First-principles data

When MnNbTa (Imma) is calculated with PBEsol, the density of states within about 0.2 eV of the Fermi level is 0.914 states/eV per atom, the spin polarisation near the Fermi level is 16.60 %, the shear modulus (Hill average) is 65.86 GPa, the Young's modulus (Hill average) is 179.2 GPa, the largest spin moment on one atom is 0.843 μB and the Poisson's ratio (Hill average) is 0.361.

When fluorite-type PtSn2 (Fm-3m) is calculated with HSE06, the density of states within about 0.2 eV of the Fermi level is 0.271 states/eV per atom and the mean Fermi velocity is 10.62 10⁵ m/s.

When Ti2LaSi4 (I4/mmm) is calculated with SCAN, the density of states within about 0.2 eV of the Fermi level is 0.403 states/eV per atom.

When L21 AlNi2Ta (ε_biax = +0.5% in the (001) plane) is calculated with PBEsol, the density of states within about 0.2 eV of the Fermi level is 0.583 states/eV per atom, the mean Fermi velocity is 3.610 10⁵ m/s, the energy relative to the unstrained cell is 0.275 meV/atom and the mean in-plane stress, positive in tension is 0.734 GPa.